Simulation summary

When V6WFe intermetallic [Amm2, #38] is calculated with AM05, the DOS within ~0.2 eV of E_F is 1.095 states/eV per atom. We ran GGA-PBEsol on SrNi2Ga2 intermetallic [P4/nmm, #129] and found that its DOS within ~0.2 eV of E_F is 0.707 states/eV per atom, its arithmetic mean of the Voigt and Reuss shear moduli is 25.56 GPa, its VRH Young's modulus is 69.91 GPa, its ΔE relative to I4/mmm is -1.16 meV per atom, its ν_H is 0.368 and its v_L (polycrystal) is 4.289 km/s. We ran r²SCAN on CoNiSi [P63/mmc] (on the lattice of CoPdSi) and found that its DOS within ~0.2 eV of E_F is 0.691 states/eV per atom, its spin polarization near the Fermi level is -45.97 % and its maximum site-projected spin moment is 1.023 μB. When barium germanide (BaGe5) [P6/mmm, #191] is calculated with GGA-PBEsol (remark: doubtful), the DOS within ~0.2 eV of E_F is 0.316 states/eV per atom.